(101)-oriented α-cristobalite SiO2 with 4.9 single surface silanol groups per square nanometer, etch step (*O)3Zr(OH) + HF(g) → (*O)3ZrF + H2O(g) (HF replacing OH; Zr in place of the reacting Si atom), A_cell = 1.63 nm² by r2SCAN+rVV10 → outward dipole difference per cell, μ_final − μ_initial, between the surfaces after and before the step, with any gaseous product desorbed -0.03 e Å
isolated Ge⁰–I⁰ atom pair, lowest electronic state found, relative to the separated-atom limit by scalar-relativistic PBE0 (remark: not checked against measurements) → pair potential V(r) at r = 2.2 Å -2.336 eV
Si4O5N2 on Si(001), N atom (bonded to 3 Si at 1.70 to 1.72 Å; 4.7 Å from the defect's centre; 3.7 Å into the amorphous Si4O5N2 from the interface) at interstitial H (charge -1; 4.2 Å into the amorphous Si4O5N2 from the interface) in a stack by r2SCAN ΔSCF on HSE06 geometries (remark: atoms' shifts narrowly missed their lab check; one small model of the interface) → defect-induced shift in the N 1s binding energy of the same atom -0.35 eV
Hf0.5Zr0.5O2:Ge (polar orthorhombic, Pca2_1) with Ge on 3.12% of cation sites and 3.12% of O sites vacant, the vacancies uncompensated, no applied stress, one quasirandom Zr16Hf15GeO62 supercell, single-domain homogeneous reversal by way of the T phase (P4_2/nmc) by r2SCAN+rVV10 → mean anion displacement relative to the cations 0.514 angstrom, path-averaged dynamical charge of the anion -2.02 e
the gas-phase reaction SiEt4 + NH3 → SiEt3(NH2) + C2H6 by PBE0-D3(BJ) → reaction enthalpy at 298 K -54.4 kJ/mol, reaction entropy ΔS_r (298 K, 1 bar) 24 J/(mol K)
oxygen-vacancy–sulfur complex near the interface of an amorphous HfO2 film on amorphous InGaZn4O7, distance from interface 1 into the amorphous InGaZn4O7: 0.6 Å by hybrid DFT (HSE06) (remark: one site in one model; a metastable level; the glass itself may hold the carrier; this method missed its lab check) → thermodynamic transition level ε(+1/0) relative to the valence band maximum of amorphous InGaZn4O7 0.99 eV
the aqueous cleavage of the Si-Si bond of SiH2(SiH3)-SiH3 (a cluster model of silicon) by F⁻ with NH4⁺, 3 further explicit waters, etchant at 1 mol/L, its parts already together, associative path by ωB97M-V/C-PCM//B3LYP-D4 (remark: this method missed its lab check) → ΔG‡(25 °C, largest rise from reactants or any earlier minimum) 104.4 kJ/mol, log10 of the reaction rate per bond in 1/s from the Eyring equation at 25 °C with the preassociated etchant complex at 1 M -5.5
gas-phase dissociative ionization e⁻ + VO(OiPr)2 → VO(OiPr)⁺ + OiPr + 2 e⁻ by r2SCAN-D4//ωB97X-D3(BJ) (remark: not checked against measurements) → thermochemical onset at 0 K 11.83 eV
transition state of the gas-phase ligand exchange Ru(Me-amd)2(CO)2 + BH3 → RuH(Me-amd)(CO)2 + BH2N(C(CH3)(NCH3))(CH3), singlet path, step 2 of 2; Me-amd: N,N'-dimethylacetamidinate by ωB97X-D3(BJ) → length of the Ru–N bond that is cleaved in the reaction 2.23 angstrom, Ru-N Mayer bond order (bond broken by the reaction) 0.20, length of the B–H bond that is cleaved in the reaction 2.38 angstrom, B-H Mayer bond order (bond broken by the reaction) 0.07, separation of the ruthenium and hydrogen atoms between which the reaction forms a bond 1.61 angstrom, Mayer bond order of the Ru–H bond formed in the reaction 0.84
Hf(OMe)4 adsorbed on β-Si3N4(0001) with 6.0 F and 6.0 NH per nm², adsorbed as the whole molecule, 0.67 per square nanometre by ωB97M-V//r2SCAN+rVV10 (remark: not checked against measurements; counts from the monomer, though the vapour can be largely dimers; at best metastable, as a reacted form is lower in r2SCAN+rVV10) → adsorption energy (negative if bound) -0.89 eV
Ca5Hg3 (space group I4/mcm), r2SCAN structure by DFT (PBEsol) → G/A (ballistic) across (001) 0.336 ×10¹⁵ S/m², G/A (ballistic) across (100) 0.309 ×10¹⁵ S/m², G/A (ballistic) across (110) 0.322 ×10¹⁵ S/m², G/A (ballistic) across (101) 0.328 ×10¹⁵ S/m², G/A (ballistic) across (111) 0.331 ×10¹⁵ S/m²
3C-SiC (F-43m) with Al on 1.56% of the Si sites (7.6×10²⁰ cm⁻³), periodic array of neutral dopants, at the undoped r2SCAN lattice, no spin-orbit coupling by TASK on r2SCAN geometries (remark: not checked against measurements) → Fermi level position below the valence band maximum 0.092 eV, Fermi level position below the conduction band minimum 2.055 eV
L12 Pd3Sn (space group Pm-3m) by RPBE + Boltzmann transport with electron-phonon scattering (remark: the same calculation in r2SCAN missed its lab check on Hall coefficients for a constant mean free path) → ordinary low-field Hall coefficient R_H at 295 K (negative for electrons) 89.5 ×10⁻¹⁰ m³/C, lattice-scattering-limited Hall mobility at 295 K 310 cm² V⁻¹ s⁻¹
the aqueous conversion of [Mg(NH3)(H2O)5]²⁺ (octahedral, singlet) to [Mg(NH3)(H2O)4]²⁺ (trigonal bipyramidal, singlet), balanced by liquid water by PBE0-D3(BJ)/SMD//B3LYP-D4 with no outer waters (remark: not checked against measurements) → standard free energy change ΔG° at 25 °C 14.5 kJ/mol
stack of monoclinic HfO2(001) between TaN(001) electrodes, interface index 1 by DFT (PBEsol) (remark: one small model of the interface; the same calculation in HSE06 failed its lab check on electron barriers) → hole Schottky barrier height at the metal/oxide interface 3.50 eV
bare Ge(100), with buckled dimers (p(2×2)), reacted ZnEt2 (split into C2H5Zn (on Ge) and C2H5 (on Ge)), coverage 0.78 per nm² by r2SCAN on r2SCAN+rVV10 geometries (remark: other products may be lower) → adsorbate-induced vacuum level shift relative to the adsorbate-free surface -0.38 eV